{"formula": "NiCo₄Fe₂", "sg": "C2/m", "xc": "PET-OMat-S (machine-learned potential)", "bulk modulus [GPa]": 169}
{"formula": "HgCd₂Mg₂Te₃Se₂", "sg": "C2", "xc": "vdW-DF-cx", "remark": "doubtful: it includes the strain energy of another functional's geometry", "formation energy [eV per atom]": -0.59}
{"formula": "Al₃Ga₂ScN₆", "sg": "Cm", "case": "neutral Sc on the Ga site (site 1 of 2), 36-atom simulation cell, with respect to the elemental phases", "xc": "r2SCAN+rVV10", "formation energy [eV]": -2.20}
{"formula": "TlBiSeTe", "sg": "R3m", "case": "(11-20) surface, 4.3 Å film", "xc": "LDA", "theoretical band gap [eV]": 1.09}
{"formula": "NbS₂Cl₂", "sg": "C2/m", "case": "neutral S on the Cl site, supercell of 30 atoms", "xc": "optB88-vdW", "net spin moment of the cell [μB]": 1, "largest spin moment on one atom [μB]": 0.371}
{"formula": "S phase (Al₂CuMg)", "case": "Au at the Cu position, dopant: Au, 12.5%", "xc": "r2SCAN+rVV10", "density of states within about 0.4 eV of the Fermi level [states/eV per atom]": 0.254}
{"formula": "wurtzite InN(101̄0) surface", "sg": "P6₃mc", "case": "t_film = 12.3 Å", "xc": "r2SCAN+D3(BJ)-ATM", "electron affinity [eV]": 4.87, "measured": "InN (P63mc): electron affinity 5.8 eV (approximate)"}
{"formula": "Pt₄SeS₇", "case": "2D sheet", "xc": "HSE06", "remark": "doubtful", "electron affinity [eV]": 4.49}
{"formula": "WNbSe₃Te", "sg": "P3m1", "case": "-1% biaxial strain in the (0001) plane", "xc": "rev-vdW-DF2", "lattice constant a [Å]": 3.401, "lattice constant c [Å]": 13.19}
{"formula": "orthorhombic Al₆Mn", "case": "Co at the Mn position, substitution level 1/4", "xc": "MACE-MPA-0 (machine-learned potential)", "substitution energy [eV]": -0.27}
{"formula": "SnFeMn₂(100) surface", "sg": "Ama2", "case": "t_film = 4.3 Å", "xc": "LDA", "net magnetic moment [μB per atom]": 2.41}
{"formula": "FeLiAs", "case": "(100) slab, ≈8 Å thick, Li → Na substitution at the outermost Li sites", "xc": "LDA", "work function [eV]": 3.26}